Computed values

r2SCAN gives Hf4In2BN [P-3m1] a unit-cell parameter a of 3.345 angstrom and a lattice parameter c of 14.73 angstrom.
r²SCAN+D3(BJ) predicts that the bismuth telluride BiTe2 [#12] has a unit-cell parameter a of 18.34 angstrom, a lattice constant b of 4.425 angstrom and a lattice parameter c of 13.22 angstrom.